Relaxed structures from a DFT study of W substituting for Ni at the Σ3 (111)[1-10] symmetric tilt grain boundary in CsCl-type NiAl

They can include metastable forms and reference structures, such as a clean host or a free molecule. Learned potentials proposed many of the starting structures, and made any amorphous part.

A bicrystal and its third vector (Al64Ni63W), relaxed in r2SCAN:
128
Lattice="8.0999 0 -0.0002 4.05 7.0148 -0.0002 -0.0006 -0.0004 27.1934" pbc="T T T"
Al 1.016 0.587 0.002
Al 5.066 0.59 0
Al 3.043 4.093 0
Al 7.089 4.093 0
Ni 5.066 2.925 1.194
Ni 9.116 2.923 1.18
Ni 7.089 6.433 1.18
Ni 11.142 6.433 1.18
Al 9.116 5.263 1.732
Al 3.041 1.756 1.758
Al 7.091 1.756 1.758
Al 5.066 5.263 1.758
Ni 1.016 0.587 2.577
Ni 5.066 0.58 2.586
Ni 3.035 4.098 2.586
Ni 7.097 4.098 2.586
Al 5.066 2.925 3.533
Al 9.116 2.918 3.521
Al 7.085 6.436 3.521
Al 11.147 6.436 3.521
Ni 3.037 1.754 4.291
Ni 7.096 1.754 4.292
Ni 5.066 5.269 4.292
Ni 9.116 5.264 4.252
Al 1.016 0.587 5.13
Al 5.066 0.59 5.107
Al 3.044 4.093 5.107
Al 7.088 4.093 5.107
Ni 5.066 2.925 5.994
Ni 9.116 2.927 5.968
Ni 7.093 6.432 5.968
Ni 11.139 6.432 5.967
Al 3.035 1.752 6.781
Al 7.098 1.752 6.781
Al 5.066 5.271 6.781
Al 9.116 5.264 6.757
Ni 5.066 0.565 7.563
Ni 3.022 4.106 7.563
Ni 7.111 4.106 7.563
Ni 1.016 0.587 7.669
Al 5.066 2.925 8.411
Al 9.116 2.924 8.453
Al 7.09 6.434 8.453
Al 11.143 6.434 8.453
Ni 3.034 1.752 9.28
Ni 7.099 1.752 9.28
Ni 5.066 5.272 9.281
Ni 9.116 5.264 9.254
Al 5.067 0.529 10.033
Al 2.991 4.124 10.033
Al 7.142 4.124 10.033
Al 1.017 0.587 10.091
W 5.067 2.926 11.02
Ni 9.117 2.92 11.012
Ni 7.087 6.436 11.012
Ni 11.147 6.436 11.012
Al 9.117 5.264 11.833
Al 2.98 1.721 11.894
Al 7.154 1.721 11.893
Al 5.067 5.335 11.893
Ni 5.067 0.569 12.422
Ni 3.026 4.104 12.422
Ni 7.108 4.104 12.422
Ni 1.017 0.588 12.456
Al 9.117 2.963 13.628
Al 7.125 6.415 13.628
Al 11.11 6.415 13.628
Al 5.068 2.926 13.673
Ni 1.018 0.588 14.804
Ni 5.068 0.583 14.805
Ni 3.038 4.098 14.805
Ni 7.097 4.098 14.806
Al 3.035 1.753 15.4
Al 7.1 1.753 15.4
Al 5.068 5.273 15.4
Al 9.118 5.265 15.402
Ni 5.068 2.926 16.198
Ni 9.118 2.932 16.22
Ni 7.097 6.431 16.22
Ni 11.138 6.431 16.22
Al 1.017 0.588 17.154
Al 5.067 0.592 17.154
Al 3.046 4.093 17.154
Al 7.088 4.093 17.154
Ni 3.042 1.757 17.925
Ni 7.091 1.757 17.924
Ni 5.067 5.263 17.924
Ni 9.117 5.264 17.925
Al 5.067 2.926 18.745
Al 9.117 2.924 18.746
Al 7.09 6.434 18.746
Al 11.144 6.434 18.746
Ni 1.016 0.587 19.612
Ni 5.066 0.584 19.607
Ni 3.038 4.096 19.607
Ni 7.094 4.096 19.608
Al 3.043 1.758 20.414
Al 7.089 1.758 20.414
Al 5.066 5.262 20.414
Al 9.116 5.264 20.417
Ni 5.066 2.926 21.222
Ni 9.116 2.925 21.217
Ni 7.091 6.433 21.217
Ni 11.142 6.433 21.217
Al 1.016 0.587 22.081
Al 5.066 0.587 22.082
Al 3.041 4.095 22.082
Al 7.091 4.095 22.082
Ni 3.04 1.756 22.906
Ni 7.092 1.756 22.906
Ni 5.066 5.265 22.906
Ni 9.116 5.264 22.908
Al 5.066 2.925 23.673
Al 9.116 2.926 23.67
Al 7.092 6.432 23.67
Al 11.14 6.432 23.67
Ni 1.015 0.586 24.612
Ni 5.065 0.587 24.615
Ni 3.041 4.094 24.615
Ni 7.09 4.094 24.615
Al 3.04 1.756 25.437
Al 7.09 1.756 25.437
Al 5.065 5.262 25.437
Al 9.115 5.263 25.436
Ni 5.065 2.925 26.018
Ni 9.115 2.925 26.011
Ni 7.09 6.432 26.011
Ni 11.14 6.432 26.011

A bicrystal and its third vector (Al16Ni15W), relaxed in r2SCAN:
32
Lattice="4.05 0 0 2.025 3.5074 0 -0.0001 -0.0001 27.4055" pbc="T T T"
Ni 5.065 2.927 1.15
Al 3.04 1.758 1.724
Ni 1.015 0.588 2.552
Al 5.065 2.927 3.495
Ni 3.04 1.758 4.254
Al 1.015 0.589 5.074
Ni 5.065 2.927 5.952
Al 3.04 1.758 6.756
Ni 1.015 0.589 7.521
Al 5.065 2.927 8.438
Ni 3.04 1.758 9.283
Al 1.015 0.589 9.942
W 5.065 2.927 11.183
Ni 1.015 0.588 12.448
Al 3.04 1.758 12.502
Al 5.065 2.927 13.931
Ni 1.015 0.588 14.898
Al 3.04 1.758 15.623
Ni 5.065 2.927 16.408
Al 1.015 0.588 17.3
Ni 3.04 1.758 18.11
Al 5.065 2.927 18.92
Ni 1.014 0.588 19.77
Al 3.039 1.758 20.595
Ni 5.064 2.927 21.393
Al 1.014 0.589 22.253
Ni 3.039 1.758 23.085
Al 5.064 2.927 23.845
Ni 1.014 0.588 24.787
Al 3.039 1.758 25.614
Ni 5.064 2.927 26.188
Al 1.015 0.588 27.37
